DFT results

With r2SCAN+SOC, we obtain for IrSnTe4 in C2/m (+1.5% uniaxial strain along [001]) a density of states within about 0.2 eV of the Fermi energy of 0.390 states/eV per atom.

With r2SCAN, we obtain for Cu2GeMg4Sn in P-6m2, no. 187 a density of states within about 0.2 eV of the Fermi energy of 0.317 states/eV per atom.

Calculations on L12 FePd3 (+3% (110) biaxial strain) with WC yield a density of states within about 0.2 eV of the Fermi energy of 0.904 states/eV per atom, a ⟨vF⟩ of 2.930 10⁵ m/s, a degree of spin polarisation around EF of -48.43 % and a largest local spin magnetic moment μ_spin of 3.345 μB. Measurements on unstrained FePd3 (Cu3Au type, Pm-3m) find an ordered moment of 3.1 μB (for Fe, atomically ordered, neutron diffraction).

With PBEsol, we obtain for La3STe2 in P-3m1, no. 164 a density of states within about 0.2 eV of the Fermi energy of 0.677 states/eV per atom, a G_Hill of 29.62 GPa, a Young's modulus (Voigt–Reuss–Hill average) of 77.71 GPa, a C11 of 106.6 GPa, a C12 of 36.82 GPa and a C13 of 61.37 GPa.

Calculations on K2SnNbO6 in Fm-3m with HSE06 yield a density of states within about 0.2 eV of the Fermi energy of 0.428 states/eV per atom.

With MS1, we obtain for HfNV2 in P4/nmm, no. 129 (in the unit cell of HfTa2N) (remark: doubtful: the cell isn't fully relaxed) a density of states within about 0.2 eV of the Fermi energy of 0.600 states/eV per atom, a degree of spin polarisation around EF of 7.04 % and a largest local spin magnetic moment μ_spin of 2.018 μB.

With HSE06, we obtain for CoW in Pm-3m, no. 221 (remark: not the ground state) a density of states within about 0.2 eV of the Fermi energy of 0.440 states/eV per atom, a degree of spin polarisation around EF of 1.39 % and a largest local spin magnetic moment μ_spin of 2.021 μB.

Calculations on CGa2NZr4 in P-3m1, no. 164 with HSE12s (remark: doubtful: the average over energy may be far from the value at the Fermi level itself, and can even change the other way) yield a density of states within about 0.2 eV of the Fermi energy of 0.292 states/eV per atom.

With optB88-vdW, we obtain for ZrAl3-type Pd3In in I4/mmm (remark: doubtful: the average over energy may be far from the value at the Fermi level itself, and can even change the other way) a density of states within about 0.2 eV of the Fermi energy of 0.403 states/eV per atom.

Calculations on C3Nb2W in Cm, no. 8 with r2SCAN+SOC yield a density of states within about 0.2 eV of the Fermi energy of 0.598 states/eV per atom.

Calculations on GaGeIr in F-43m, no. 216 (in the unit cell of CoGaGe) with r2SCAN yield a density of states within about 0.2 eV of the Fermi energy of 0.441 states/eV per atom and a ⟨vF⟩ of 8.821 10⁵ m/s.

With r2SCAN, we obtain for YScZr in P3m1 a density of states within about 0.2 eV of the Fermi energy of 1.426 states/eV per atom, a ⟨vF⟩ of 2.171 10⁵ m/s, a ħω_p (directional average) of 3.004 eV, a Drude ħω_p (ab-plane component) of 3.351 eV, an intraband plasma frequency ωp (E ∥ c) of 2.149 eV and an orientationally averaged ρλ figure of merit of 15.27 10⁻¹⁶ Ω m².

Calculations on Ag8Pt in I4/mmm, no. 139 with r2SCAN yield a density of states within about 0.2 eV of the Fermi energy of 0.247 states/eV per atom.

Calculations on La3SnO in Pm-3m with OFR2 yield a density of states within about 0.2 eV of the Fermi energy of 0.934 states/eV per atom.

Calculations on MoNbV2 in F-43m, no. 216 with r2SCAN yield a density of states within about 0.2 eV of the Fermi energy of 1.330 states/eV per atom, a ⟨vF⟩ of 4.269 10⁵ m/s, a ħω_p (directional average) of 7.460 eV and an orientationally averaged ρλ figure of merit of 4.639 10⁻¹⁶ Ω m².

Calculations on ordered Sr0.5Ca0.5Cd in Amm2, no. 38 with vdW-DF-cx yield a density of states within about 0.2 eV of the Fermi energy of 0.905 states/eV per atom and a ⟨vF⟩ of 4.048 10⁵ m/s.

Calculations on W2Ru in Cmmm with r2SCAN yield a density of states within about 0.2 eV of the Fermi energy of 0.748 states/eV per atom, a ħω_p (directional average) of 4.402 eV and an orientationally averaged ρλ figure of merit of 10.96 10⁻¹⁶ Ω m².

With optB88-vdW, we obtain for CaNTl in P4/nmm, no. 129 a density of states within about 0.2 eV of the Fermi energy of 0.170 states/eV per atom.

Calculations on Bi4Ga4InP in R3m, no. 160 (in the unit cell of InGa4PSb4) with HSEsol yield a density of states within about 0.2 eV of the Fermi energy of 0.067 states/eV per atom.

With HSE06, we obtain for AlBaPdSi2 in I-4m2, no. 119 a density of states within about 0.2 eV of the Fermi energy of 0.242 states/eV per atom.

Calculations on MoSi2Ti3 in Fmm2, no. 42 with LDA yield a density of states within about 0.2 eV of the Fermi energy of 0.786 states/eV per atom.

Calculations on TaZnAl2 in P4/mmm with HSE06 yield a density of states within about 0.2 eV of the Fermi energy of 0.329 states/eV per atom and a ⟨vF⟩ of 7.724 10⁵ m/s.

Calculations on Se4Sn3Te2 in P3m1, no. 156 (under an applied pressure of 3 GPa) with MS-PBEl yield a density of states within about 0.2 eV of the Fermi energy of 0.208 states/eV per atom.

Calculations on BaO3Sm2 in P-3m1, no. 164 (in the unit cell of BaLa2O3) with LDA+U yield a density of states within about 0.2 eV of the Fermi energy of 0.923 states/eV per atom, a degree of spin polarisation around EF of 83.84 % and a largest local spin magnetic moment μ_spin of 5.599 μB.